We ran r2SCAN on Zr substituting for Pd (site 1 of 2) in D022 NbPd3 in I4/mmm (1 in 27) and found that its lattice constant a is 3.924 Å, its unit-cell parameter c is 8.040 Å, its ⟨d⟩ from the doped site to its 12 NNs is 2.840 Å and its relative change in volume per atom is 1.357 %.
We ran HSE12s on the (100) surface of orthorhombic dicalcium stannate in #55 (d_slab = 11.5 Å) and found that its calculated minimum direct band gap is 3.349 eV. In experiments on bulk Ca2SnO4 (Pbam), the band gap is 5.05 eV.
We ran HSE06 on orthorhombic dimagnesium silicate in #70 and found that its lattice constant a is 5.845 Å, its lattice parameter b is 9.298 Å, its unit-cell parameter c is 10.75 Å, its ρ is 3.200 g/cm3, its average nearest-neighbour interatomic distance is 1.733 Å and its minimum interatomic distance is 1.629 Å. In experiments on Mg2SiO4 (orthorhombic, Pnma), the density is 3.21 g/cm³ (298 K).
We ran PET-OMat-S (machine-learned potential) on the (10-10) surface of hexagonal CrRu2 in #194 (d_slab = 3.6 Å) and found that its specific surface energy is 2.7 J/m².
We ran MACE-MPA-0 (machine-learned potential) on tetragonal CoPd8 in #139 and found that its C44 is 87.87 GPa, its Poisson's ratio νH in the Hill approximation is 0.337, its polycrystalline P-wave velocity is 4.521 km s⁻¹, its transverse sound velocity vt of the polycrystalline aggregate is 2.240 km s⁻¹ and its Debye temperature (elastic) is 303.2 K.
We ran PBEsol on Ti substituting for Li (site 2 of 2) in hexagonal LiO in P63/mmc (1 in 16) and found that its lattice constant a is 3.062 Å, its unit-cell parameter c is 8.153 Å, its ⟨d⟩ from the doped site to its 6 NNs is 1.964 Å and its relative change in volume per atom is 3.537 %.
We ran PBEsol+DMFT on Ir substituting for Co in VCo2Ga in Fm-3m (25% Ir) and found that its largest lasting magnetic moment of any d shell in the paramagnetic regime is 0.965 μB and its max. d-shell μ_inst is 1.836 μB.
When Ca substituting for Mg in Mg2Pt6B in Fm-3m (1 in 8) is calculated with optPBE-vdW, the density of states N(E) averaged over approximately EF ± 0.4 eV is 0.491 states/eV per atom.
When rhombohedral Ti2Co3Pt3 in #166 is calculated with PBEsol, the cell volume per atom is 13 Å³/atom.
When Ag_Pt (11-fold site) in tetragonal Pt7ZnSi2 in #139 (substituted fraction x = 1/21) is calculated with optB88-vdW (remark: doubtful: it includes the strain energy of another functional's geometry), the ΔE_sub is 0.7 eV.
We ran r2SCAN+D3(BJ) on the (11-20) surface of hexagonal SrMgGa4 in #187 (d_slab = 6.6 Å) and found that its density of states N(E) averaged over approximately EF ± 0.2 eV is 0.472 states/eV per atom.
When Cu_Ti^0 (next to 4 Cu and 8 Ti) in tetragonal Ti3Cu in #123 (32-site supercell, μ_Cu at the Cu-rich limit) is calculated with r2SCAN, the formation energy E_f is 0.4 eV.